compound  space group  theory  result
ZnScGaO4  R3m  Boltzmann equation in r2SCAN  share of the lattice thermal conductivity that is tunnelling between modes at 300 K by the Boltzmann equation in r2SCAN 1.84 %; ratio of the best direction's lattice thermal conductivity to the worst's at 300 K by the Boltzmann equation in r2SCAN 1.71; lattice thermal conductivity in its worst direction at 300 K by the Boltzmann equation in r2SCAN 9.91 W/(m K); mean width of the phonons, as a share of their frequency, at 300 K by the Boltzmann equation in r2SCAN 1.94 %; mean lattice thermal conductivity in r2SCAN at 300 K 14.6 W/(m K)
Ba2La3Ti3NbO15  P3c1  Boltzmann equation in r2SCAN  share of the lattice thermal conductivity that is tunnelling between modes at 300 K by the Boltzmann equation in r2SCAN 50.68 %; mean width of the phonons, as a share of their frequency, in r2SCAN at 300 K 4.8 %
Sc2UO6  P42/mnm  Boltzmann equation in r2SCAN  share of the lattice thermal conductivity that is tunnelling between modes at 300 K by the Boltzmann equation in r2SCAN 5.21 %; ratio of the best direction's lattice thermal conductivity to the worst's at 300 K by the Boltzmann equation in r2SCAN 1.05; lattice thermal conductivity in its worst direction at 300 K by the Boltzmann equation in r2SCAN 8.52 W/(m K); mean width of the phonons, as a share of their frequency, at 300 K by the Boltzmann equation in r2SCAN 1.82 %; mean lattice thermal conductivity in r2SCAN at 300 K 8.82 W/(m K)
CuGaSeS  I212121  Boltzmann equation in r2SCAN  share of the lattice thermal conductivity that is tunnelling between modes at 300 K by the Boltzmann equation in r2SCAN 1.69 %; ratio of the best direction's lattice thermal conductivity to the worst's at 300 K by the Boltzmann equation in r2SCAN 1.05; lattice thermal conductivity in r2SCAN at 300 K in the worst direction 6.92 W/(m K); mean width of the phonons, as a share of their frequency, at 300 K by the Boltzmann equation in r2SCAN 2.29 %; mean lattice thermal conductivity at 300 K by the Boltzmann equation in r2SCAN 7.11 W/(m K)
SrCa2UN4  Fmm2  Boltzmann equation in r2SCAN  share of the lattice thermal conductivity that is tunnelling between modes at 300 K by the Boltzmann equation in r2SCAN 4.17 %; ratio of the best direction's lattice thermal conductivity to the worst's at 300 K by the Boltzmann equation in r2SCAN 1.31; lattice thermal conductivity in its worst direction at 300 K by the Boltzmann equation in r2SCAN 5.87 W/(m K); mean width of the phonons, as a share of their frequency, at 300 K by the Boltzmann equation in r2SCAN 2.38 %; mean lattice thermal conductivity in r2SCAN at 300 K 6.53 W/(m K)
TlCuHfSe3  Cmcm  Boltzmann equation in r2SCAN  share of the lattice thermal conductivity that is tunnelling between modes at 300 K by the Boltzmann equation in r2SCAN 16.14 %; ratio of the best direction's lattice thermal conductivity to the worst's at 300 K by the Boltzmann equation in r2SCAN 4.26; lattice thermal conductivity in its worst direction at 300 K by the Boltzmann equation in r2SCAN 0.33 W/(m K); mean width of the phonons, as a share of their frequency, at 300 K by the Boltzmann equation in r2SCAN 4.93 %; mean lattice thermal conductivity in r2SCAN at 300 K 0.923 W/(m K)
Ba2ZnSe3  Pnma  Boltzmann equation in r2SCAN  share of the lattice thermal conductivity that is tunnelling between modes at 300 K by the Boltzmann equation in r2SCAN 12.00 %; ratio of the best direction's lattice thermal conductivity to the worst's at 300 K by the Boltzmann equation in r2SCAN 1.91; lattice thermal conductivity in its worst direction at 300 K by the Boltzmann equation in r2SCAN 0.93 W/(m K); mean width of the phonons, as a share of their frequency, at 300 K by the Boltzmann equation in r2SCAN 2.10 %; mean lattice thermal conductivity in r2SCAN at 300 K 1.23 W/(m K)
tin selenohypodiphosphate (Sn2P2Se6)  Pc  Boltzmann equation in r2SCAN+rVV10  share of the lattice thermal conductivity that is tunnelling between modes at 300 K by the Boltzmann equation in r2SCAN 23.17 %; ratio of the best direction's lattice thermal conductivity to the worst's at 300 K by the Boltzmann equation in r2SCAN 1.27; lattice thermal conductivity in its worst direction at 300 K by the Boltzmann equation in r2SCAN 0.52 W/(m K); mean width of the phonons, as a share of their frequency, at 300 K by the Boltzmann equation in r2SCAN 4.31 %; mean lattice thermal conductivity at 300 K by the Boltzmann equation in r2SCAN 0.60 W/(m K)
GeSi7  P-43m  Boltzmann equation in r2SCAN+rVV10  share of the lattice thermal conductivity that is tunnelling between modes at 300 K by the Boltzmann equation in r2SCAN 0.37 %; ratio of the best direction's lattice thermal conductivity to the worst's at 300 K by the Boltzmann equation in r2SCAN 1.00; lattice thermal conductivity in its worst direction at 300 K by the Boltzmann equation in r2SCAN 67.48 W/(m K); mean width of the phonons, as a share of their frequency, at 300 K by the Boltzmann equation in r2SCAN 0.31 %; mean lattice thermal conductivity at 300 K by the Boltzmann equation in r2SCAN 67.48 W/(m K)
sodium sulfite (Na2SO3)  P-3  Boltzmann equation in r2SCAN  share of the lattice thermal conductivity that is tunnelling between modes at 300 K by the Boltzmann equation in r2SCAN 41.10 %; ratio of the best direction's lattice thermal conductivity to the worst's at 300 K by the Boltzmann equation in r2SCAN 1.46; lattice thermal conductivity in its worst direction at 300 K by the Boltzmann equation in r2SCAN 0.87 W/(m K); mean width of the phonons, as a share of their frequency, at 300 K by the Boltzmann equation in r2SCAN 7.87 %; mean lattice thermal conductivity in r2SCAN at 300 K 1.14 W/(m K)
Mn2InCr3Se8  R-3m  Boltzmann equation in r2SCAN  share of the lattice thermal conductivity that is tunnelling between modes at 300 K by the Boltzmann equation in r2SCAN 2.45 %; mean width of the phonons, as a share of their frequency, in r2SCAN at 300 K 0.9 %
strontium indate (SrIn2O4)  Pnma  Boltzmann equation in r2SCAN  share of the lattice thermal conductivity that is tunnelling between modes at 300 K by the Boltzmann equation in r2SCAN 6.04 %; ratio of the best direction's lattice thermal conductivity to the worst's at 300 K by the Boltzmann equation in r2SCAN 2.03; lattice thermal conductivity in its worst direction at 300 K by the Boltzmann equation in r2SCAN 5.19 W/(m K); mean width of the phonons, as a share of their frequency, at 300 K by the Boltzmann equation in r2SCAN 2.05 %; mean lattice thermal conductivity at 300 K by the Boltzmann equation in r2SCAN 7.12 W/(m K); mean lattice thermal conductivity in r2SCAN at 300 K in grains of 20 nm 3.19 W/(m K)